Computed values

With DFT-r2SCAN, we obtain for Ti4Ge3Si (space group P21/m) a Si 3p PDOS per atom integrated over occupied states of 3.0 and a Si 3p-band center vs. EF (occupied states) of -3.87 eV.
With DFT-r2SCAN, we obtain for Ga2LiPt (space group Fm-3m) an intensity reflection coefficient at 450 nm of 43 %, an intensity reflection coefficient at 550 nm of 46 %, an intensity reflection coefficient at 633 nm of 58 % and an intensity reflection coefficient at 650 nm of 60 %.
Calculations on AlHf2Ta (space group P4/mmm) with DFT-r2SCAN yield a volume-normalized absorption cross section of a small nanosphere in water (400–700 nm) of 13 μm²/μm³ and a volume-normalized absorption cross section of a small nanosphere in water (700–1350 nm) of 4.3 μm²/μm³.
With r²SCAN+rVV10, we obtain for Cl3CsNa2 (space group Immm) a me* along a of 0.44 m0, an effective mass of electrons along the crystallographic c axis of 0.44 m0 and a me*[010] of 0.47 m0.
Calculations on Au14InPd (space group Amm2) with DFT-r2SCAN yield a DOS at the Fermi level of 0.29 per eV per atom.
Calculations on indium antimony telluride (space group Immm) with r²SCAN+rVV10 yield a Bader partial charge averaged over In sites of 0.64 e, a Bader partial charge averaged over Sb sites of -0.53 e and a Bader partial charge averaged over Te sites of -0.69 e.
Calculations on AgAs4Au3Sr2 (space group P-4m2) with DFT-r2SCAN yield a volume-normalized absorption cross section of a small nanosphere in water (400–700 nm) of 17 μm²/μm³ and a volume-normalized absorption cross section of a small nanosphere in water (700–1350 nm) of 8.3 μm²/μm³.
Calculations on AlMnNa2S4 (space group I-4) with DFT-r2SCAN yield an electron effective mass of 17.00 m0.
With r²SCAN+rVV10, we obtain for CTe2V2 (space group P-3m1) an EFG Vzz (Te) of -25.5 ×10²¹ V/m² and an EFG asymmetry (Te) of 0.00.
With DFT-r2SCAN, we obtain for Rh2Y3 (space group R-3) a N_4d(EF) of Y in states/(eV·Y atom) of 0.62 and a N_4d(EF) of Rh in states/(eV·Rh atom) of 0.25.
Calculations on FeO8S2 (space group C2/m) with r²SCAN+U+rVV10 yield a S–O nearest-neighbor distance of 1.46 Å and a Fe–O nearest-neighbor distance of 1.97 Å.
Calculations on Ba2Na3PaS6 (space group C2/m) with DFT-HSE06 yield a calculated energy band gap of 3.25 eV.